We ran GGA-PBEsol on NaSi (C2/c, monoclinic) and found that its shortest interatomic distance involving Na is 2.848 Å.